DFT results

AM05 predicts that TaW2N3 in Cm has a DOS within ~0.2 eV of E_F of 0.428 states/eV per atom.

optB86b-vdW predicts that Pb5Si3 in P-43m has a DOS within ~0.2 eV of E_F of 0.182 states/eV per atom.

DFT (PBEsol) gives Ta5Pt2 in I4/mmm a DOS within ~0.2 eV of E_F of 0.844 states/eV per atom, a Hill-averaged shear modulus G_H of 78.42 GPa, an aggregate Young's modulus Y (VRH) of 211.2 GPa, an elastic constant C11 of 291.8 GPa, an elastic constant C12 of 200.6 GPa and an elastic constant C13 of 190.5 GPa.

DFT (r2SCAN) gives TiNbNi2Zn2 in P-3m1 (under uniaxial strain of +1% in the [1-100] direction) a DOS within ~0.2 eV of E_F of 0.425 states/eV per atom, a strain energy per atom of 0.932 meV per atom and a uniaxial tensile stress (negative in compression) of 2.266 GPa.

DFT (PBEsol) gives Pd4Se in P-42_1c (under uniaxial strain of +1.2% in the [001] direction) a DOS within ~0.2 eV of E_F of 0.456 states/eV per atom, a strain energy per atom of 0.583 meV per atom and a uniaxial tensile stress (negative in compression) of 0.969 GPa.

LDA (VWN) gives MgRhNi2C in P4/mmm a DOS within ~0.2 eV of E_F of 0.664 states/eV per atom.

DFT (PBEsol) predicts that BaY in Pmmn has a DOS within ~0.2 eV of E_F of 1.566 states/eV per atom, a mean Fermi speed of 2.234 10⁵ m/s, an intraband plasma frequency ω_p (isotropic average) of 2.790 eV and a direction-averaged ρλ of 18.18 10⁻¹⁶ Ω m².

vdW-DF-cx gives NiSi (nickel monosilicide) in C2/m (fixed PtSi cell) a DOS within ~0.2 eV of E_F of 0.516 states/eV per atom and a mean Fermi speed of 6.567 10⁵ m/s.